DFT results

According to r²SCAN+rVV10, CuAuIn2Se4 (space group I-42m) has a total DOS at the Fermi energy calculated with SOC of 0.00 per eV per atom.
According to DFT-r2SCAN, Ni5Rh6Ir (space group No. 65) has a total DOS at the Fermi energy calculated with SOC of 1.12 per eV per atom and a cohesive energy Ec including the spin-orbit interaction of 5.03 eV/atom.
According to DFT-r2SCAN, Pd6SnTe2 (space group No. 107) has a total DOS at the Fermi energy calculated with SOC of 0.40 per eV per atom.
According to DFT-r2SCAN, WFe4Rh (space group No. 216) has a total DOS at the Fermi energy calculated with SOC of 0.58 per eV per atom and a cohesive energy Ec including the spin-orbit interaction of 5.14 eV/atom.